DFT results

compound; symmetry; case; theory; remark; result
MgO; Fm-3m; Li on Mg's site, in its lowest form at each charge; HSE; "the supercell may bias an open shell's anisotropy; not checked against measurements"; "slope of the formation energy with tensile biaxial strain in the (001) plane (charge +1, Fermi level at the valence band top) -23 meV/%; slope of the formation energy with tensile strain under uniaxial stress along [110] (charge +1, Fermi level at the valence band top, minimum over orientations) -31 meV/%; slope of the formation energy with tensile strain under uniaxial stress along [110] (charge +1, Fermi level at the valence band top, maximum over orientations) 9 meV/%"
gaseous SbO2; -; name: antimony dioxide; PBE0-D3(BJ)//ωB97X-D3(BJ); "not checked against measurements; a ground state's spin is unsure"; adiabatic ionization energy 9.98 eV
elementary step SiClI₃* → SiI₃* + Cl* at the Ni/Si-terminated (111) surface of NiSi; -; -; r²SCAN+rVV10//rev-vdW-DF2; not checked against measurements; reaction energy (each species adsorbed separately) -1.90 eV
H-passivated AlN(0001̄); -; "reaction Al(CH3)3(g) + H* → Al(CH3)2* + CH4(g) (exchange with a surface group; the molecule's C atom bonds to the surface group's H atom, and the rest of the molecule stays on the surface) at a surface N atom, 75% H coverage of the top-layer atoms, lateral cell area 1.00 nm²"; transition-state theory on r²SCAN+rVV10; not checked against measurements; "log10 of the rate of crossing the barrier in s⁻¹ (from the gas at 1 Torr, per free site, 1100 °C) 2.6; log10 of the rate of crossing the barrier in s⁻¹ (from the gas at 1 Torr, per free site, 1350 °C) 2.2; log10 of the rate of crossing the barrier in s⁻¹ (from the gas at 1 Torr, per free site, 1600 °C) 1.9; log10 of the rate constant of crossing the barrier in s⁻¹ (from the adsorbed state, 1100 °C) 8.8; log10 of the rate constant of crossing the barrier in s⁻¹ (from the adsorbed state, 1350 °C) 9.6; log10 of the rate constant of crossing the barrier in s⁻¹ (from the adsorbed state, 1600 °C) 10.1"
Si(111) with one Cl on each top Si atom; -; "etch step (*Si)2SiCl2 + Cl(g) → (*Si)SiCl3 + *Si• (Cl• breaking the Si-Si back bond; once the site has reacted with 1 Cl2), A = 1.15 nm² per surface cell"; HSE06-D3(BJ)//r²SCAN+rVV10; "not checked against measurements; an adsorbed atom starts beneath the surface; includes the strain of a crowded layer; without the halogen atom's spin-orbit coupling"; adsorption energy before reaction (negative if bound) -0.21 eV
HF₂⁻-mediated Si–O bond scission in aqueous SiF₃-OSi(CH₃)₃ (a molecular model of a silylated oxide or low-dielectric-constant film); -; 3 extra explicit H2O, [etchant] = 1 M, associative pathway; PBE0-D3(BJ)/SMD//B3LYP-D4; this method missed its lab check; "Gibbs energy of the reactant complex relative to the separated reactants (25 °C) 33.9 kJ/mol; Gibbs energy of the first intermediate relative to the separated reactants (adduct, 25 °C) -4.3 kJ/mol; Gibbs energy of the second transition state relative to the separated reactants (Si-F forms and 4 H transfers, 25 °C) 29.1 kJ/mol; Gibbs energy of the second intermediate relative to the separated reactants (adduct, 25 °C) -16.0 kJ/mol; Gibbs energy of the third transition state relative to the separated reactants (Si-O breaks, 25 °C) 5.8 kJ/mol; Gibbs energy of the product complex relative to the separated reactants (25 °C) -14.1 kJ/mol"
gas-phase electron-impact dissociative ionization TaF₅(C₂H₄) + e⁻ → C₂H₄⁺ + TaF₅ + 2e⁻; -; -; ωB97M-V//ωB97X-D3(BJ); not checked against measurements; thermochemical threshold energy at 0 K 10.69 eV
regular Si-O bonding site near the all-amorphous interface of SiO₂ on InGaZnO₄; -; 0.1 Å into the amorphous InGaZnO4 from interface 2, total charge 0, reaction: Si-O + H2 → Si-H + H-O; RPBE; "one path at one site in one model; an end point may not be fully relaxed; more than one step, with one saddle converged; the path dips below its start; not checked against measurements"; forward barrier 1.83 eV
Ir(111) with a quarter monolayer of O adsorbed at fcc hollows in a (2×2) pattern; -; "Cl atom (in Cl5W; bonded to W; Cl-W 2.32 Å) of reacted WCl6 (split into Cl5W (on Ir and O) and Cl (on Ir)), coverage 0.98 × 10¹⁴ cm⁻²"; RPBE ΔSCF on r²SCAN+rVV10 geometries; "its lab check passed, but had no case like this; other products may be lower"; core-level Cl 2p3/2 binding energy (from the Fermi level, calibrated to one measured line) 197.79 eV
gallium nitride GaN; P6₃mc; hexagonal wurtzite, hydrostatic expansion; r²SCAN; -; "distance between the Ga-N neighbours that the load stretches most (at 0% mean linear strain) 1.955 Å; distance between the Ga-N neighbours that the load stretches most (at 0.8% mean linear strain) 1.971 Å; distance between the Ga-N neighbours that the load stretches most (at 2% mean linear strain) 1.995 Å; distance between the Ga-N neighbours that the load stretches most (at 4% mean linear strain) 2.038 Å; distance between the Ga-N neighbours that the load stretches most (at 6% mean linear strain) 2.079 Å; distance between the Ga-N neighbours that the load stretches most (at 8% mean linear strain) 2.119 Å"
pristine Rh(111); -; N atom (bonded to 2 C and Hf) of intact adsorbed Hf(NMe2)4, coverage 1.01 × 10¹⁴ cm⁻²; r²SCAN+rVV10; -; "shortest bond length N-C 1.44 Å; longest bond length N-C 1.45 Å; bond length N-Hf 2.08 Å; height above the adsorbate-free surface's top heavy atom 4.6 Å"
polar o-Hf₀.₅Zr₀.₅O₂ with 12.5% of the cations replaced by Gd and 3.12% of the O sites left vacant as compensation; -; zero stress, single Hf₁₄Zr₁₄Gd₄O₆₂ SQS, single domain, axis 1 ∥ long axis, axis 3 ∥ P (fluorite reference); GGA-PBEsol; not checked against measurements; "elastic constant C11 315 GPa; elastic constant C22 362 GPa; elastic constant C33 365 GPa; elastic constant C23 129 GPa; elastic constant C13 114 GPa; elastic constant C12 140 GPa"